DFT results

r2SCAN+D3(BJ)-ATM gives the (100) surface of RbK2PtO4 in I-4m2 (12.7 Å film) a density of states within about 0.2 eV of the Fermi level of 1.461 states/eV per atom. r2SCAN+D3(BJ) predicts that a sheet of TiSnSSe3 in Pm (1 layer) has a density of states within about 0.2 eV of the Fermi level of 0.179 states/eV per atom. r²SCAN gives the (110) surface of NbVRu2 in P4/mmm (6.2 Å film) a density of states within about 0.2 eV of the Fermi level of 0.916 states/eV per atom. HSE06 gives the (001) surface plane of Au1 In2 Yb1 in #63 (film 3.8 angstroms in thickness) (remark: doubtful) a density of states within about 0.2 eV of the Fermi level of 0.750 states/eV per atom. r²SCAN gives the (110) surface plane of In2 Sn1 in #12 (film 8.4 angstroms in thickness) a density of states within about 0.2 eV of the Fermi level of 0.372 states/eV per atom. LDA predicts that a 2D form of Pt1 Se2 Ta1 Te2 in #6 (layer count 1) (remark: doubtful: the average over energy may be far from the value at the Fermi level itself, and can even change the other way) has a density of states within about 0.2 eV of the Fermi level of 0.597 states/eV per atom. r2SCAN+rVV10 gives the (101) surface plane of Cu1 Ni2 in #141 (film 10.3 angstroms in thickness) a density of states within about 0.2 eV of the Fermi level of 0.858 states/eV per atom, a spin polarisation near the Fermi level of -70.38 % and a largest spin moment on one atom of 0.876 μB. PBEsol predicts that ZnBi2O6 in P-31m has a density of states within about 0.2 eV of the Fermi level of 0.361 states/eV per atom, a shear modulus (Hill average) of 36.69 GPa, a Young's modulus (Hill average) of 99.57 GPa, an elastic constant C11 of 213.7 GPa, an elastic constant C12 of 130.7 GPa and an elastic constant C13 of 75.23 GPa. r²SCAN predicts that a (100)-oriented film of P3 Tc2 (approximately 10 Å thick, with Sb on the outermost P sites) has a density of states within about 0.2 eV of the Fermi level of 0.485 states/eV per atom. WC predicts that the (100) surface plane of Ag1 Bi1 Sn2 in #11 (film 7.9 angstroms in thickness) has a density of states within about 0.2 eV of the Fermi level of 0.382 states/eV per atom. PBEsol gives Heusler TiNi2Ga a density of states within about 0.2 eV of the Fermi level of 0.830 states/eV per atom and a mean Fermi velocity of 2.759 10⁵ m/s. PBEsol predicts that the (001) surface of CaLa2Pd in Pnma (9.6 Å film) has a density of states within about 0.2 eV of the Fermi level of 1.341 states/eV per atom. r²SCAN predicts that the (100) surface plane of Au2 Ca1 Si2 in #139 (film 10.8 angstroms in thickness) has a density of states within about 0.2 eV of the Fermi level of 0.366 states/eV per atom. r²SCAN gives the (001) surface plane of Ge2 Ir1 Mo2 Ni1 in #115 (film 18.9 angstroms in thickness) a density of states within about 0.2 eV of the Fermi level of 0.677 states/eV per atom, a spin polarisation near the Fermi level of 0.85 % and a largest spin moment on one atom of 0.913 μB. r²SCAN predicts that the (100) surface plane of Al2 La3 Sn2 in #71 (film 6.6 angstroms in thickness) has a density of states within about 0.2 eV of the Fermi level of 0.894 states/eV per atom. LDA predicts that the (110) surface plane of C3 Hf2 Zr1 in #139 (film 4.6 angstroms in thickness) has a density of states within about 0.2 eV of the Fermi level of 0.132 states/eV per atom. PBEsol+SOC predicts that the (100) surface plane of Al2 Ba1 Pt2 in #129 (film 4.4 angstroms in thickness) has a density of states within about 0.2 eV of the Fermi level of 0.420 states/eV per atom. r²SCAN gives the (100) surface plane of Pd2 S1 Se2 Te1 in #4 (film 12.2 angstroms in thickness) a density of states within about 0.2 eV of the Fermi level of 0.339 states/eV per atom. r2SCAN+D3(BJ) gives a sheet of MoReS3Te in Pm (1 layer) a density of states within about 0.2 eV of the Fermi level of 0.623 states/eV per atom. MS1 predicts that a (100)-oriented film of Au1 P1 Sr1 (film thickness ~8 Å, plane indexed on the ordered lattice) has a density of states within about 0.2 eV of the Fermi level of 0.350 states/eV per atom. vdW-DF3-opt2 gives the (100) surface plane of Ga2 Y1 Zn2 in #139 (film 8.1 angstroms in thickness) a density of states within about 0.2 eV of the Fermi level of 0.430 states/eV per atom. PBEsol predicts that the (110) surface plane of P2 Pd7 Sn1 in #69 (film 4.0 angstroms in thickness) (remark: doubtful) has a density of states within about 0.2 eV of the Fermi level of 0.463 states/eV per atom. r²SCAN predicts that the (110) surface of TiNiCuAl in F-43m (4.2 Å film) has a density of states within about 0.2 eV of the Fermi level of 0.573 states/eV per atom. LDA gives alpha-VIr in Cmmm a density of states within about 0.2 eV of the Fermi level of 0.666 states/eV per atom and a mean Fermi velocity of 2.740 10⁵ m/s.